- beta-SiC, Au interstitial, defect charge of +1: HSE06 (partly with r²SCAN force constants) + T-matrix (remark: not checked against measurements; the defect's scattering is probably a little low; a weak resonance can come from the cell's size; from a small supercell, whose images affect the defect strongly) ν_res for phonon scattering 2.2 THz